We ran DFT-PBEsol on Hg2Zn3S4Se (space group I-4m2) and found that its K$_{0}$ is 68 GPa.